Simulation summary

[r2SCAN] bixbyite yttrium oxide, substitutional zinc impurity at the yttrium site, Y site type: 6 × O at mean 2.28 Å, spin polarization 1 μB at q = 0 and 0 μB at q = -1 (remark: the same atoms are lower as another defect; such values missed their lab check): effective vibrational quantum ħΩ at charge 0 along the generalized coordinate Q between charge states 0 and -1 = 28 meV, relaxation energy in charge state -1, from the equilibrium geometry of charge state 0 = 0.89 eV, Huang–Rhys factor on the q = -1 potential energy surface, starting from the q = 0 structure = 20, effective vibrational quantum ħΩ at charge -1 along the generalized coordinate Q between charge states 0 and -1 = 37 meV, emission FWHM at 0 K for electron capture in charge state 0 = 0.51 eV
[r2SCAN] zinc-blende gallium arsenide [F-43m, cubic], beryllium–vacancy defect pair (Be_Ga–V_As), spin moment 1 μB at q = +1, 0 μB at q = 0, metastable structure at q = +1 and 0 (remark: one charge is never the lowest (negative U); one vibration describes it poorly; one charge would lose its carrier to a band; such values missed their lab check): effective vibrational quantum ħΩ at charge +1 along the generalized coordinate Q between charge states +1 and 0 = 9 meV, Huang–Rhys factor on the q = 0 potential energy surface, starting from the q = +1 structure = 54, effective vibrational quantum ħΩ at charge 0 along the generalized coordinate Q between charge states +1 and 0 = 13 meV, emission FWHM at 0 K for electron capture in charge state +1 = 0.14 eV